Task: estimate the GAM result for Fe substituting for Ni (site 1 of 2) in Ni3AgAl4 [P4/mmm] (1 in 12).
Answer: D(E) averaged from about 0.4 eV below to about 0.4 eV above EF 0.376 states/eV per atom, spin polarization near the Fermi level -3.62 %, net μ_spin per cell 1.776 μB and maximum local spin moment 1.683 μB